compound & symmetry & system & theory & remark & result \\
\hline
SrRh4Si3 & P4/mmm & neutral Si monovacancy (V_Si) (8-fold site), 32-atom simulation cell, with respect to the elemental phases & HSE06 hybrid DFT & doubtful: it includes the strain energy of another functional's geometry & defect formation energy 5.24 eV \\
CoPd2Ni5 & R3m & Li dopant on a Ni site (Li_Ni) (site 3 of 5), Li doping level: 5% & DFT (PBEsol) & - & density of states within about 0.4 eV of the Fermi level 1.353 states/eV per atom; spin polarisation near the Fermi level -64.57 %; net spin moment of the cell 21.69 μB; largest spin moment on one atom 1.829 μB \\
Au3AgSn2 (100) surface & Cmcm & slab thickness = 12.0 Å & HSE12s & - & density of states within about 0.2 eV of the Fermi level 0.250 states/eV per atom \\
Ti3TaNb & C2/m & - & SevenNet-l3i5 (machine-learned potential) & without LO-TO splitting & top optical phonon 168 cm⁻¹ \\
SrCo4O8 & R-3m & neutral Co monovacancy (V_Co) (site 2 of 2), 26-atom simulation cell, with respect to the elemental phases & r2SCAN+rVV10 & doubtful: it includes the strain energy of another functional's geometry & defect formation energy 5.64 eV \\
ordered Ga0.5Al0.5Sb0.75P0.25 & Pm & - & DFT (PBEsol) & - & volume 26.5 Å³ per atom \\
wurtzite-stannite Cu2MnSiS4 & - & Sb dopant on a S site (Sb_S) (site 2 of 3), sublattice concentration 1/16 & DFT (PBEsol) & - & substitution energy 2.46 eV \\
YCo4Sn2Ge4 & I-42m & - & DFT (PBEsol) & - & volume 16.0 Å³ per atom \\
Sc4CS3 & I4/mmm & - & r2SCAN+D3(BJ) & - & density of states within about 0.2 eV of the Fermi level 0.350 states/eV per atom \\
1T-hafnium(IV) telluride & - & Mg dopant on a Hf site (Mg_Hf), Mg doping level: 25% & HSE12 & - & density of states within about 0.4 eV of the Fermi level 0.377 states/eV per atom \\
CaYCu2Ge2 & P-3m1 & neutral Y-on-Cu antisite defect (Y_Cu), 24-atom simulation cell, with respect to the elemental phases & vdW-DF-C09 & doubtful: it includes the strain energy of another functional's geometry & defect formation energy 0.62 eV \\
Ba5NbN4F2 & Amm2 & - & r2SCAN meta-GGA & - & density of states within about 0.4 eV of the Fermi level 0.194 states/eV per atom \\
CaNi4Sn6 & I-42m & - & SOGGA & - & density of states within about 0.4 eV of the Fermi level 0.538 states/eV per atom \\
ZrNb4CrC6 & P2/m & neutral Nb monovacancy (V_Nb) (site 2 of 2), supercell size: 24 atoms & HSE06 hybrid DFT & not the ground state & density of states within about 0.4 eV of the Fermi level 0.210 states/eV per atom; spin polarisation near the Fermi level 16.79 %; net spin moment of the cell 4.118 μB; largest spin moment on one atom 2.458 μB \\
Cd2ZnTe3 & P1 & Cu substituting for Zn (site 2 of 2), 1 in 4 & MACE-MPA-0 (machine-learned potential) & - & substitution energy 0.75 eV \\
ordered In0.2Ga0.2Al0.6N & Imm2 & neutral In-on-Al antisite defect (In_Al) (site 1 of 3), 50-atom simulation cell, with respect to the elemental phases & r2SCAN meta-GGA & - & defect formation energy 3.31 eV \\
V3Si2 (100) surface & P4/mbm & slab thickness = 6.3 Å & PET-MAD-S 1.6 (machine-learned potential) & - & surface energy 2.90 J/m² \\
thallium manganese trichloride (TlMnCl3) & Pnma & (001)-oriented surface, slab thickness = 7.2 Å & r2SCAN meta-GGA & - & net moment 1.00 μB per atom \\
Si2CN4 & Aea2 & - & B3PW91 & - & calculated widest gap near the Fermi level 6.171 eV; calculated gap between filled and empty levels 6.171 eV \\
Bi4Sb2SeTe8 & - & neutral Se-on-Sb antisite defect (Se_Sb) in a sheet, supercell size: 30 atoms & r2SCAN meta-GGA & doubtful & work function 5.08 eV \\
huanzalaite (magnesium tungsten oxide) & - & (001)-oriented surface, slab thickness = 4.9 Å & DFT (PBEsol) & - & surface energy 0.98 J/m² \\
HfZrAg (100) surface & I4mm & slab thickness = 6.4 Å & r2SCAN meta-GGA & - & work function 3.43 eV \\
ordered Ga0.6Al0.4As0.8Sb0.2 & Cm & - & HSE06 hybrid DFT & - & volume 24.1 Å³ per atom \\
ScInO3 & R3 & Ge dopant on an In site (Ge_In) (site 1 of 2), sublattice concentration 1/8 & DFT (PBEsol) & doubtful & net spin moment of the cell 0.340 μB; largest spin moment on one atom 0.011 μB \\
Ca3MgN & Pm-3m & Fe dopant on a Mg site (Fe_Mg), sublattice concentration 1/8 & r2SCAN+rVV10 & - & spin polarisation near the Fermi level 2.33 %; net spin moment of the cell 3.793 μB; largest spin moment on one atom 3.663 μB \\
Nb4VRu & P4/mmm & - & BEEF-vdW & doubtful: it includes the strain energy of another functional's geometry & energy of formation -0.12 eV per atom \\
Sn3Ge8Si3 & Cm & Ga substituting for Ge (site 5 of 8), 1 in 16 & DFT-LDA & doubtful: it includes the strain energy of another functional's geometry & substitution energy -0.02 eV \\
Ti4Co7Ge6 & Im-3m & Sn dopant on a Ge site (Sn_Ge), sublattice concentration 1/12 & r2SCAN+rVV10 & - & substitution energy 1.20 eV \\
ScNbP (010) surface & Pnma & slab thickness = 10.6 Å & PET-OMat-S (machine-learned potential) & - & surface energy 1.89 J/m² \\
MgO & Fm-3m & Ag substituting for Mg, 1 in 16 & r2SCAN meta-GGA & - & lattice constant a 4.234 Å; mean distance from the doped site to its 6 nearest neighbours 2.233 Å; change in volume per atom 2.801 % \\
melilite-type Sr2MnGe2OS6 & - & - & r2SCAN+rVV10 & not the ground state & largest spin moment on one atom 4.335 μB \\
RbMgCrBr6 & - & (11-20)-oriented film, around 10 angstroms thick, outermost bromine swapped out for chlorine & HSE06 hybrid DFT & - & calculated band gap 2.59 eV \\